Simulation summary

crystal & theory & shortest interfacial C–W bond, adsorbate C to surface W [Å] & shortest interfacial O–W bond, adsorbate O to surface W [Å] & maximum C-H bond length within the adsorbate [Å] & adsorbate C–C bond length [Å] & carbon–oxygen bond length in the adsorbate [Å] \\
\hline
CH$_{2}$CO adsorbate on W(110) & rev-vdW-DF2 & 2.10 & 2.08 & 1.10 & 1.42 & 1.43 \\